## LaY5As5P [Cm]
BEEF-vdW results
remark: doubtful: it includes the strain energy of another functional's geometry
energy of mixing from LaY5As6 and LaY5P6 in the C2/m structure: 2.408 meV/atom